Calculated properties

Q: What does r2SCAN give for Zn4Pt3Rh in P4/mmm, No. 123?
A: The volume per atom is 14 Å³ per atom.

Q: What does r2SCAN give for Cr6C in C2/m, No. 12 (remark: the magnetic order is undecided)?
A: The magnetic moment is 0.1 Bohr magnetons per atom.

Task: estimate the r2SCAN+rVV10 result for NiZn3S5 in Cmc2_1, No. 36.
Answer: largest atomic magnetic moment 1.41 μ_B, saturation magnetisation μ_0M_s 0.00 T and energy gain of the FM state over the most stable alternative spin configuration -44 meV per magnetic atom

Task: estimate the PBEsol+DMFT at 600 K with a fixed double counting result for In3Pd8Ni in Fmmm, No. 69 (double counting: fixed, kelvin: 600).
Answer: magnetic-ion character at the poorer band edge in DMFT, set to 0 if gapless or if a wide band determines the gap 0.00 %